At the DFT-r2SCAN level, an O atom (bonded to 1 In, 1 Ga and 2 Zn; 3.91 Å from the defect) at an O vacancy (charge +2; the missing O was bonded to 1 In, 1 Ga and 1 Zn; nearest metals Ga at 2.1 Å, In at 2.5 Å, Zn at 2.5 Å, In at 3.3 Å and Ga at 3.4 Å) in amorphous InGaZnO4 of low density (4.75 g/cm³) (remark: such values missed their lab check; a learned potential made the glass) shows a ¹⁷O quadrupolar coupling constant C_Q of -1.38 MHz and a quadrupole asymmetry parameter η of 0.84.